Calculated properties

Q: What does r²SCAN+SOC give for Pb substituting for Ag in chalcopyrite AgAlS2 (space group I-42d) (1 in 8) (remark: doubtful: it includes the strain energy of another functional's geometry)?
A: The ΔE_sub is 1.94 eV.

Q: What does HSE give for a Zr(V) center in trigonal vanadium disilicide (VSi2) (space group P3212, no. 153) (1/9 substitution)?
A: The ΔE_sub is 0.75 eV.

Task: estimate the HSE result for a Sb(Nb) center in a sheet of niobium oxide dibromide (NbOBr2) (1/8 substitution).
Answer: ΔE_sub 4.53 eV

Q: What does MS0 give for a Mg(Sn) center in cubic barium tin oxide (space group Pm-3m, no. 221) (1/8 substitution) (remark: doubtful: it includes the strain energy of another functional's geometry)?
A: The ΔE_sub is 1.66 eV.

Q: What does PBEsol+D3 give for a Cu(Sn) center in 4H-tin(IV) sulfide (space group P63mc, no. 186) (1/8 substitution) (remark: doubtful: it includes the strain energy of another functional's geometry)?
A: The ΔE_sub is 2.66 eV.

Q: What does GGA-PBEsol give for a Zn(Al) center (site 2 of 3) in trigonal GaAl3As4 (space group P3m1, no. 156) (1/12 substitution)?
A: The ΔE_sub is 1.09 eV.

Q: What does rVV10 give for Al substituting for Mo (site 1 of 3) in Mo3VS3Se5 (space group P3m1) (1 in 9)?
A: The ΔE_sub is 2.54 eV.

Task: estimate the r²SCAN result for a Ga(Pt) center in orthorhombic SrPtZn (space group Pnma, no. 62) (1/8 substitution).
Answer: ΔE_sub 1.59 eV